Simulation summary

With r2SCAN, we obtain for Cr<sub>2</sub>ZnGe (P2<sub>1</sub>3, cubic) a net spin moment of 0.0 Bohr magnetons per atom.
Calculations on MgIn<sub>2</sub>Ga (R3m, rhombohedral) with r2SCAN yield a net spin moment of 0.0 Bohr magnetons per atom.
With r2SCAN, we obtain for Pt2Si (P-62m) a net spin moment of 0.0 Bohr magnetons per atom.
With r2SCAN, we obtain for NiAlSi (P-62m, hexagonal) a net spin moment of 0.0 Bohr magnetons per atom.
With HSE06, we obtain for Cr2Ti3SiO10 (C2) a net spin moment of 0.0 Bohr magnetons per atom.
Calculations on ZrV2S5 (C2/m) with r²SCAN+rVV10 (remark: the magnetic order is undecided) yield a net spin moment of 0.5 Bohr magnetons per atom.
Calculations on Zn<sub>3</sub>MoO<sub>6</sub> (P6<sub>3</sub>/mcm, hexagonal) with r2SCAN yield a net spin moment of 0.0 Bohr magnetons per atom.
Calculations on LaAgRuO4 (P-1) with r2SCAN yield a net spin moment of 0.0 Bohr magnetons per atom.
Calculations on CoFeSe<sub>3</sub> (C2/c, monoclinic) with r²SCAN+rVV10 (remark: the magnetic order is undecided) yield a net spin moment of 0.2 Bohr magnetons per atom.
Calculations on K<sub>4</sub>CaCr<sub>3</sub>F<sub>12</sub> (R-3, rhombohedral) with r²SCAN+rVV10 yield a net spin moment of 0.6 Bohr magnetons per atom.
With r2SCAN, we obtain for Ba<sub>2</sub>TiSiP<sub>4</sub> (C2, monoclinic) a net spin moment of 0.0 Bohr magnetons per atom.
With r²SCAN+rVV10, we obtain for NiZrSe<sub>5</sub> (Pmn2<sub>1</sub>, orthorhombic) a net spin moment of 0.0 Bohr magnetons per atom.